crystal & symmetry & method & result \\
\hline
Ba3Cd2Sb4 & C2/m & r²SCAN+rVV10 & hyperbolic window width ΔE 0.08 eV; C* value in CIELAB colour space 1; lightness in CIE L*a*b* colour space 72; a* -1; CIELAB b* 0.00; solar absorptance α_s (flat surface) 63 % \\
MgAl2Ge3 & P2/m & r2SCAN meta-GGA & hyperbolic window width ΔE 0.00 eV; C* value in CIELAB colour space 1; lightness in CIE L*a*b* colour space 92; a* 0.00; CIELAB b* 1; minimum plasma frequency over polarization directions 8.33 eV \\